- cubic CoVGe (No. 216): HSE06 electronic contribution to the dielectric constant 22.5, optical index n 4.74, linear birefringence 0.000, reflectance in the transparent region below the gap 0.425, αel 8.57 Å³ per formula unit